First-principles data

compound & case & theory & remark & maximum Hirshfeld spin population ρs(H) & trifluoromethyl ligand spin population (Hirshfeld analysis) \\
\hline
gaseous GeH3(CF3)⁻ & doublet, anion of: (trifluoromethyl)germane & ωB97X-D3(BJ) & the ion is at best metastable & 0.20 & 0.24 \\